{"compound": "4H-SiC", "space_group": "P63mc", "system": "complex formed by an As dopant on a Si site and a vanadium dopant on a Si site, 4H polytype, charge 0, spin 1, on the hexagonal site of Si and the quasi-cubic site of Si, about Cs symmetry, nucleus: Si with 4 C at 1.83 to 1.91 Å, 3.1 Å from the atom with the most spin, mean of 2 alike", "method": "HSE06", "remark": "the isotropic part lacks core polarization", "isotropic ²⁹Si hyperfine coupling a [MHz]": -13.7, "axial ²⁹Si hyperfine coupling b (A∥ = a + 2b) [MHz]": -0.92}
{"compound": "quartz (SiO2)", "space_group": "P3221", "system": "complex formed by a S dopant on an O site and an O vacancy defect (SO–VO), charge -1, spin 1/2, about C1 symmetry, nucleus: Si with 3 O at 1.66 to 1.68 Å and 1 Si at 2.37 Å, 2.37 Å from the atom with the most spin", "method": "HSE06", "remark": "a lower, rearranged state exists; the isotropic part lacks core polarization", "isotropic ²⁹Si hyperfine coupling a [MHz]": -500, "axial ²⁹Si hyperfine coupling b (A∥ = a + 2b) [MHz]": -26.5}